Computed values

| crystal | space group | system | functional | remark | result |
|---|---|---|---|---|---|
| Hf3Si2 | P4/mbm | (101) surface, 6.4 Å film | CHGNet 0.3.0 (machine-learned potential) | - | surface energy σ 1.63 J/m2 |
| Ti₆MoCu | I4/mmm, #139 | (100) surface, 6.4 Å slab | HSE06 | doubtful: it includes the strain energy of another functional's geometry | surface energy σ 1.94 J/m2 |
| Ca2Ir4ZnGa3 | P-4m2 | neutral Zn-on-Ca antisite, 30-atom cell, from the pure elements | r2SCAN | doubtful: it includes the strain energy of another functional's geometry | formation energy 2.79 eV |
| RbTlZn₂Sb₂ | P3̄m1, #164 | (112̄0) surface, 9.0 Å slab | PBEsol | - | surface energy σ 0.44 J/m2 |
| CdGaSbSe | R3m, #160 | substitutional Te impurity at the Sb site, 1 out of 13 | r2SCAN+rVV10+SOC | doubtful: it includes the strain energy of another functional's geometry | substitution energy E_sub 0.26 eV |
| CsMoO3 | P21/m | - | TASK | - | magnetic moment per atom 0.20 Bohr magnetons per atom |
| Fe₂Pt | Fd3̄m, #227 | substitutional Ir impurity at the Pt site, 1 out of 8 | PBEsol | - | density of states within about 0.4 eV of the Fermi energy 0.933 states/eV per atom; spin polarisation in the vicinity of the Fermi level 7.65 %; maximum atom-resolved spin moment 2.240 μB |
| Hf₅NbRu₆ | Immm, #71 | (001) surface, 20.3 Å slab | BEEF-vdW | - | density of states within about 0.2 eV of the Fermi energy 0.459 states/eV per atom |
| CuGaAl | P4/nmm | (100) surface, 10.2 Å film | r2SCAN | doubtful | density of states within about 0.2 eV of the Fermi energy 0.271 states/eV per atom |
| Y2Pt2Sn | P4/mbm | (100) surface, 3.8 Å film | PBEsol | - | workfunction 3.32 eV |
| Ag₄Zn₅ | I4/mmm, #139 | substitutional In impurity at the Zn site (next to 4 Ag and 8 Zn), 1 out of 15 | r2SCAN+rVV10 | - | substitution energy E_sub 0.37 eV |
| Ti₅Ga₁₁ | P4mm, #99 | - | WC | - | density of states within about 0.4 eV of the Fermi energy 0.415 states/eV per atom |
| La₃GeN | - | (100) film, film thickness ~10 Å, plane indexed on the ordered lattice | HSE06 | - | computed bandgap 0.00 eV |
| Mg3Cd4S6Se | Cm | As substituting for S (site 2 of 6), 1 in 12 | SevenNet-0+D3(BJ) (machine-learned potential) | - | substitution energy E_sub 2.62 eV |
| YAuIn | P6̄2m, #189 | - | MVS | - | computed bandgap 0.00 eV |
| Hf4V4Si3Ge | Amm2 | - | PBEsol | doubtful: it relaxed to a cell whose proportions differ from the given one's by over 8% | computed bandgap 0.00 eV |